Simulation summary

IrGe4 in P3_121, Mn replacing Ge (site 1 of 3), 1 in every 24 substituted; HSE06; density of states N(E) averaged over approximately EF ± 0.4 eV: 0.172 states/eV per atom; spin polarisation near the Fermi level: 8.33 %; total magnetization of the cell: 4.747 μ_B; maximum site-projected spin moment: 4.404 μ_B
Al3Ga4P3As4 in R3m, Ge replacing Ga (site 1 of 4), x_Ge = 8.33%; HSE06; calculated largest spacing between adjacent energy levels near the Fermi level: 1.363 eV; calculated HOMO-LUMO energy gap ΔEHL: 0.000 eV
Ba3PtO4 in I4/mmm; HSE06; calculated largest spacing between adjacent energy levels near the Fermi level: 3.112 eV; calculated HOMO-LUMO energy gap ΔEHL: 3.112 eV
Sn4Au3(100) in C2/m, t_film = 11.3 Å; GGA-PBEsol; density of states N(E) averaged over approximately EF ± 0.2 eV: 0.396 states/eV per atom
ZnCuPt2 in R-3m, neutral vacancy on the Pt sublattice, 36-atom supercell, referenced to the pure elements; GGA-PBEsol (remark: doubtful: it relaxed to a cell whose proportions differ from the given one's by over 8%); formation energy E_f: 1.7 eV
Ba2CN2Br2(010) in C2/m, t_film = 6.9 Å; HSEsol; conduction band minimum below the vacuum level: 1.4 eV
HMnCl3, sheet; HSE12; calculated largest spacing between adjacent energy levels near the Fermi level: 5.465 eV; calculated HOMO-LUMO energy gap ΔEHL: 5.465 eV; maximum site-projected spin moment: 4.627 μ_B
Ni3Co3GeSi5 in Pmm2; SCAN+rVV10; density of states N(E) averaged over approximately EF ± 0.4 eV: 0.280 states/eV per atom; spin polarisation near the Fermi level: -30.85 %; maximum site-projected spin moment: 0.706 μ_B